DFT results

PBEsol gives the (10-10) facet of Zr2HfN3 in P-3m1 (d_slab = 11.1 Å) a WF of 3.8 eV.
LDA gives the (10-10) facet of delta′-NbN (d_slab = 7.7 Å) a WF of 3.3 eV. Measurements on NbN (phase not stated) find a work function of 3.92 eV.
PBEsol gives the (010) facet of MoTi3CN in Imm2 (d_slab = 8.4 Å) a WF of 3.7 eV.
PBE gives the (110) surface of WGeSi in I4mm (4.6 Å film) a WF of 4.4 eV.
PBE predicts that the (100) facet of TiWO4 in I-4m2 (d_slab = 7.8 Å) has a WF of 3.8 eV.
WC predicts that the (100) facet of NbTa5 in P2/m (d_slab = 11.3 Å) has a WF of 4.0 eV.
PBE+D3(BJ) gives an atomically thin sheet of SbAsP2 in P1 (3 monolayers) (remark: doubtful) a WF of 3.7 eV.
BLYP predicts that the (110) surface of rock-salt HfN in Fm-3m (12.7 Å film) has a WF of 2.8 eV. Measurements on HfN (Fm-3m) find a work function of 3.7 eV.
PBE predicts that the (110) facet of rock-salt InN in Fm-3m (d_slab = 9.8 Å) has a WF of 4.5 eV.
PBEsol gives the (010) surface of NiSi in Pmmn (8.1 Å film) a WF of 4.9 eV. As measured, NiSi (Pnma) has a work function of 4.84 eV.
PW91 gives a thin (001)-oriented layer of FeB (≈7-Å-thick layer) a WF of 5.0 eV.
PBEsol predicts that the (100) facet of Cu2BaAs2 in I4/mmm (d_slab = 6.3 Å) has a WF of 3.9 eV.
PBEsol predicts that the (111) surface of δ-TiH2 in Fm-3m (7.7 Å film) has a WF of 4.3 eV.
PBE predicts that the (110) facet of NbP in I41md (d_slab = 8.2 Å) has a WF of 3.8 eV.
HSE06 gives the (010) facet of PdPtTe4 in P21/c (d_slab = 9.9 Å) a WF of 4.7 eV.
PBEsol gives the (110) facet of CoVSi in F-43m (d_slab = 15.3 Å) a WF of 4.2 eV.